r²SCAN on HSE06 geometries gives a Rh(Al) center in corundum (Al₂O₃) (charge -2, spin 1, about C3 symmetry, nucleus: O with 3 Al at 1.76 to 1.88 Å and 1 Rh at 2.13 Å, 2.13 Å from the atom with the most spin, mean of 3 alike) (remark: in a test radical the isotropic part was over 25% off the all-electron value) an isotropic part of the ¹⁷O hyperfine tensor of -24.9 MHz and an axial component of the ¹⁷O hyperfine tensor, (A∥ − A_iso)/2 of -5.15 MHz.
r²SCAN+rVV10 gives 4-atom Ni cluster on the Ir(111) surface (without surface reaction) (remark: this method missed its lab check) an energy of the heaped or upright form relative to the flat-lying form of 0.74 eV.
r²SCAN+rVV10 gives the etch step (*Ge)(*GeH)GeF2 + HF(g) + HF(g) → (*GeH)GeF3 + *GeH + HF(g) (HF breaking the Ge-Ge back bond, with a second HF as the proton's relay; once the site has reacted with 1 HF) on Ge(110) surface with each topmost Ge atom bonded to one H atom (cell area 1.36 nm²) (remark: not checked against measurements) an E_coads (both molecules before reaction, negative when bound) of -0.95 eV, a reaction energy from separated reactants to separated products of -0.56 eV, a ΔE (separated reactants → adsorbed products) of -0.93 eV and a desorption energy of the gas-phase product of 0.38 eV.
HISS predicts that V_N + O near the Al₂O₃/Al₀.₂₅Ga₀.₇₅N(0001) interface (in the Al₀.₂₅Ga₀.₇₅N, 1.5 Å away from interface 1 with Al₂O₃, gallium face (0001)) (remark: one site in one model; shallow levels aren't counted) has a stable charge state at the VBM of Al₀.₂₅Ga₀.₇₅N of 1 e and a thermodynamically stable charge state at EF = E_CBM in Al₀.₂₅Ga₀.₇₅N of -1 e.
r2SCAN meta-GGA gives an O atom (bonded to 3 In and 1 Zn; 2.76 Å from the defect) at interstitial H (charge +1; as a hydroxyl; nearest metals Zn at 2.4 Å, In at 2.6 Å, In at 2.7 Å, In at 2.8 Å and Zn at 2.8 Å) in amorphous In-Zn mixed oxide with a molar In-to-Zn ratio of 5:1 (remark: not checked against measurements; a learned potential made the glass; without the cell's charged background, about 0.2 eV higher per unit of positive charge; with the core hole its sign may differ) an O 1s binding energy shift without final-state effects, relative to the O average in the defect-free film of -0.36 eV and an initial-state chemical shift of the O 1s XPS binding energy from the same atom's defect-free value of 0.11 eV.
DD-r²SCAN gives F on O's site next to Lu on Hf's site in monoclinic HfO2 [P21/c] (in its lowest form at each charge) (remark: the supercell may bias an open shell's anisotropy; not checked against measurements) a minimum principal component of the elastic dipole tensor, charge state +1, Fermi level at the valence band maximum (positive for expansion) of 4.1 eV, an intermediate principal value of the force dipole tensor (elastic dipole, positive for dilation of the crystal) in the +1 charge state, EF at the valence band top of 6.9 eV and a highest elastic dipole principal value for the defect with charge +1, Fermi level at the top of the valence band (expansion positive) of 8.8 eV.
G0W0@ωB97X-D3(BJ)//ωB97X-D3(BJ) gives gaseous SiFClBr2 (name: dibromochlorofluorosilane) a vertical ionization energy from occupied level 7 (counted from the HOMO, degenerate levels as one) of 14.1 eV, a vertical ionization energy from occupied level 8 (counted from the HOMO, degenerate levels as one) of 14.3 eV, a vertical ionization energy from occupied level 9 (counted from the HOMO, degenerate levels as one) of 16.5 eV, a vertical ionization energy from occupied level 10 (counted from the HOMO, degenerate levels as one) of 16.9 eV, a vertical ionization energy from occupied level 11 (counted from the HOMO, degenerate levels as one) of 16.9 eV and a vertical ionization energy from occupied level 12 (counted from the HOMO, degenerate levels as one) of 19.3 eV.
r²SCAN ΔSCF on r²SCAN+rVV10 geometries predicts that an O atom (in a molecule with no bond to the surface; bonded to C; accepting an H bond from O) of intact adsorbed butanal on (101) face of alpha-cristobalite SiO₂ with 2.4 O-bound trimethylsilyl groups and 2.4 OH groups per square nanometre (coverage 0.61 × 10¹⁴ cm⁻²) (remark: its lab check passed, but had no case like this; one of several forms of this termination; at best metastable, as a reacted form is lower) has an initial-state contribution to the O 1s core-level shift relative to the substrate peak of 0.44 eV.
r2SCAN meta-GGA gives H_i defect in amorphous In-Sc oxide, cation ratio In:Sc = 5:1 (charge -1, hydroxyl O bonded to Sc at 2.17 and 2.17 Å and In at 2.32 Å, next O at 1.97 Å from H) (remark: a learned potential made the glass; this method's wavenumbers just missed their lab check) an O-H stretching vibration wavenumber without anharmonic correction of 3476 cm^-1, a bond length d(O-H) of 0.977 Å and a Bader charge on H of 0.59 e.
r2SCAN meta-GGA gives a Sb(Si) center in sinoite (N₂OSi₂) (total spin moment of 1 μB in the 0 charge state and 0 μB in the -1 charge state) a mass-weighted atomic displacement between the relaxed 0 and -1 charge states of 3.34 amu^½ Å and a max. atomic displacement, 0/-1 of 0.33 Å.
HSE06 hybrid DFT predicts that a Mo(Ga) center in monoclinic Ga₂O₃ (charge 0, spin 3/2, on the Ga site with 6 O at a mean 2.00 Å, about Cs symmetry, nucleus: Ga with 4 O at 1.82 to 1.86 Å, 3.37 Å from the atom with the most spin, mean of 2 alike) (remark: the isotropic part lacks core polarization) has a gallium-69 contact hyperfine constant of 21.0 MHz and an axial hyperfine coupling constant b of ⁶⁹Ga (with A∥ = a + 2b) of 0.90 MHz.
r²SCAN+rVV10//rev-vdW-DF2 predicts that the dissociation step *CoH(PF₃)₂ → *CoH(PF₃) + *PF₃ on the (110) facet of CoSi₂ terminated by both Co and Si (remark: the same calculation in rev-vdW-DF2 missed its lab check) has a transition-state energy relative to the adsorbed reactant of 0.83 eV.